At the r²SCAN level, monoclinic intermetallic Ta4W3 [Cm] shows a states at Fermi level with spin-orbit coupling of 0.76 per eV per atom and a cohesive energy with spin-orbit coupling of 7.63 eV/atom.
According to r²SCAN, monoclinic intermetallic Y3Au7Ga4 [C2/m] has a states at Fermi level with spin-orbit coupling of 0.42 per eV per atom.
According to r²SCAN, tetragonal intermetallic Hf2CuIn [I4/mmm] has a states at Fermi level with spin-orbit coupling of 0.54 per eV per atom.
According to r²SCAN, Sr6RhAu3 [P21/c] has a states at Fermi level with spin-orbit coupling of 0.48 per eV per atom.
According to r²SCAN, rhombohedral intermetallic LaPt2In [R-3m] has a states at Fermi level with spin-orbit coupling of 0.46 per eV per atom.
According to r²SCAN, tetragonal SrIrSi3 (strontium iridium silicide) [I4mm] has a states at Fermi level with spin-orbit coupling of 0.36 per eV per atom.
According to r²SCAN, tetragonal Pd6ZnSb (palladium zinc antimonide) [P4/mmm] has a states at Fermi level with spin-orbit coupling of 0.69 per eV per atom.
At the r²SCAN level, cubic intermetallic MnRhPtZn [F-43m] shows a states at Fermi level with spin-orbit coupling of 0.37 per eV per atom and a cohesive energy with spin-orbit coupling of 4.35 eV/atom.